Q: What does BLYP give for LaAuZnAl2 (I-4m2)?
A: The atomic volume is 22.0 Å^3/atom.

Task: estimate the DFT (r2SCAN) result for SrYAl4 (F-43m).
Answer: atomic volume 21.6 Å^3/atom

Task: estimate the DFT (r2SCAN) result for Mg2OS (Pmmn) (2 GPa).
Answer: atomic volume 13.5 Å^3/atom

Task: estimate the DFT (LDA) result for Pd3Ag (Cmmm).
Answer: atomic volume 14.6 Å^3/atom

Q: What does HSE06+D3(BJ) give for PtTeSe (P2/m)?
A: The atomic volume is 21.2 Å^3/atom.

Task: estimate the PET-OMat-S (machine-learned potential) result for Ga4InAs2Sb3 (R3m) (-1.5% axial strain in the [0001] direction).
Answer: atomic volume 28.4 Å^3/atom

Q: What does HSE12s+SOC give for Cd4ZnBeTe6 (Cm)?
A: The atomic volume is 31.7 Å^3/atom.

Task: estimate the PET-MAD-S 1.6 (machine-learned potential) result for Ga2Cu2Te3S (C2).
Answer: atomic volume 25.0 Å^3/atom

Q: What does N12 give for Li3H3As2 (Pm)?
A: The atomic volume is 15.6 Å^3/atom.

Task: estimate the WC result for NiZrGeSi (Pmn21).
Answer: atomic volume 14.9 Å^3/atom

Task: estimate the DFT (PBEsol) result for LuRhF6 (R-3).
Answer: atomic volume 14.9 Å^3/atom

Q: What does SevenNet-0 (machine-learned potential) give for Mg2Ba2As2O (I4/mmm) (remark: doubtful: it relaxed to a cell whose proportions differ from the given one's by over 8%)?
A: The atomic volume is 26.4 Å^3/atom.